DFT results

β-Si3N4(0001) with 6.0 NH2 and 6.0 NH per nm², O atom (in a molecule with no bond to the surface; bonded to C and Hf; O-C 1.43 Å, O-Hf 1.94 Å; one of 3 alike) of intact adsorbed Hf(OtBu)4, coverage 0.67 per nm² by PBEsol ΔSCF on r²SCAN+rVV10 geometries (remark: its lab check passed, but had no case like this) → O 1s binding energy (referenced to the vacuum level of the adsorbate-free surface, calibrated to one measured line) 535.74 eV
hydroxylated monoclinic HfO2(-111), with 2.3 terminal OH and 2.3 bridging OH per nm², surface O atom (bonded to H and Hf, and to Si of the adsorbate; donating an H bond to O; 0.1 Å below the adsorbate-free surface's top heavy atom) beside intact adsorbed SiBr4, coverage 0.76 per nm² by r²SCAN ΔSCF on r²SCAN+rVV10 geometries (remark: its lab check passed, but had no case like this; partly dissociated, with a bond stretched by over 18%; at best metastable, as a reacted form is lower) → O 1s binding energy (referenced to the vacuum level of the adsorbate-free surface, calibrated to one measured line) 537.10 eV, O 1s CLS relative to the substrate component 1.90 eV, initial-state component of the O 1s binding energy shift with respect to the substrate line 0.81 eV, final-state component of the O 1s CLS (referenced to the substrate line) 1.09 eV
OH/H-terminated Si(100)-(2×1) (one of each per dimer, all OH on the same side of the dimer row), O atom (in a molecule with no bond to the surface; bonded to H and O; accepting an H bond from O, donating an H bond to O; one of 2 alike) of intact adsorbed H2O2, θ = 0.85 nm⁻² by PBEsol ΔSCF on r²SCAN+rVV10 geometries (remark: the surface is metastable, as it has a lower form; at best metastable, as a reacted form is lower; less sure, as electrons probably drifted into a level that the hole pulls down; a charge-transfer final state, so the main line may lie higher) → O 1s binding energy (referenced to the vacuum level of the adsorbate-free surface, calibrated to one measured line) 537.48 eV
amorphous HfO2 between W(110) electrodes with 6.2 more O per nm², O atom (bonded to 1 Al at 1.82 Å, 1 Hf at 2.05 Å and 1 W at 2.12 Å; bonded to the added Al; 1.3 Å outside the electrode's outer plane) at Al on W's site (in the electrode's outer plane) in a stack by LAK ΔSCF on r²SCAN geometries (remark: atoms' shifts narrowly missed their lab check; one small model of the interface; the stack has a lower, rebuilt form; the oxide's binding energies are probably too high) → O 1s BE (vs. E_F, calibrated to one measured line) 530.46 eV
clean (110) surface of molybdenum, O atom (bonded to C and Si, and to Mo of the surface; one of 3 alike) of intact adsorbed Si(nPr)(OMe)3, θ = 0.65 nm⁻² by RPBE ΔSCF on r²SCAN+rVV10 geometries (remark: its lab check passed, but had no case like this; at best metastable, as a reacted form is lower) → O 1s binding energy (referenced to the Fermi level, calibrated to one measured line) 533.40 eV
bare Pd(111), O atom (bonded to C, and to Pd of the surface; accepting an H bond from O) of intact adsorbed acetylacetone (enol), coverage 0.95 per nm² by r²SCAN ΔSCF on r²SCAN+rVV10 geometries (remark: its lab check passed, but had no case like this) → O 1s binding energy (referenced to the Fermi level, calibrated to one measured line) 530.29 eV
bare α-Al2O3(0001), surface O atom (bonded to 3 Al, and to S of the adsorbate; 0.1 Å below the adsorbate-free surface's top heavy atom) beside adsorbed atomic S, coverage 0.73 per nm² by HSE06 ΔSCF on r²SCAN+rVV10 geometries (remark: its lab check passed, but had no case like this) → O 1s binding energy (referenced to the vacuum level of the adsorbate-free surface, calibrated to one measured line) 537.12 eV, O 1s CLS relative to the substrate component 1.88 eV
(0001) face of wurtzite-structure ZnO after hydroxylation, carrying 5.6 OH bridges per nm², surface O atom (bonded to H and Zn, and to In of the adsorbate; donating an H bond to O; 0.5 Å above the adsorbate-free surface's top heavy atom) beside the adsorbed product of the step O-InMe(dmp)* + H2O → O-In(OH)(dmp)* + CH4 (earlier: InMe2(dmp) binds at O-H and loses Me as CH4; dmp = 3-dimethylaminopropyl), θ = 0.92 nm⁻² by r²SCAN ΔSCF on r²SCAN+rVV10 geometries (remark: its lab check passed, but had no case like this; the slab has an unscreened polarization field; the slab's own field lowers the top's lines by roughly 0.2 eV against the substrate's; the product may have lower forms) → O 1s binding energy (referenced to the vacuum level of the adsorbate-free surface, calibrated to one measured line) 534.06 eV, O 1s CLS relative to the substrate component 0.79 eV, initial-state component of the O 1s binding energy shift with respect to the substrate line -0.09 eV
clean (101̄0) surface of GaN, O atom (bonded to C, and to Ga of the surface; one of 2 alike) of intact adsorbed CO2, θ = 1.01 nm⁻² by r²SCAN ΔSCF on r²SCAN+rVV10 geometries (remark: its lab check passed, but had no case like this) → O 1s binding energy (referenced to the vacuum level of the adsorbate-free surface, calibrated to one measured line) 536.53 eV
clean β-Ga₂O₃(010) surface, surface O atom (bonded to 4 Ga; 1.6 Å below the adsorbate-free surface's top heavy atom) beside reacted AsH3 (split into AsH2 (on Ga) and H (on O)), θ = 0.73 nm⁻² by PBEsol ΔSCF on r²SCAN+rVV10 geometries (remark: its lab check passed, but had no case like this; the surface is metastable, as it has a lower form; other products may be lower) → O 1s binding energy (referenced to the vacuum level of the adsorbate-free surface, calibrated to one measured line) 536.88 eV, O 1s CLS relative to the substrate component 0.46 eV
bare Pt(111), O atom (bonded to H and C; donating an H bond to O) of intact adsorbed acetylacetone (enol), coverage 0.94 per nm² by PBEsol ΔSCF on r²SCAN+rVV10 geometries (remark: its lab check passed, but had no case like this) → O 1s binding energy (referenced to the Fermi level, calibrated to one measured line) 532.19 eV
amorphous InGaZnO₄ with 6.9 OH groups/nm², surface O atom (bonded to Ga and In, and to Sn of the adsorbate; 0.3 Å below the adsorbate-free surface's top heavy atom) beside the adsorbed product of the step O-Sn(NMe2)3* + H2O → O-Sn(NMe2)2(OH)* + HNMe2 (earlier: Sn(NMe2)4 binds at O-H and loses NMe2 as HNMe2), θ = 0.86 nm⁻² by PBEsol ΔSCF on r²SCAN+rVV10 geometries (remark: its lab check passed, but had no case like this; one small patch, and a learned potential made the glass; the surface is metastable, as it has a lower form; the product may have lower forms) → O 1s binding energy (referenced to the vacuum level of the adsorbate-free surface, calibrated to one measured line) 535.03 eV, O 1s CLS relative to the substrate component 0.39 eV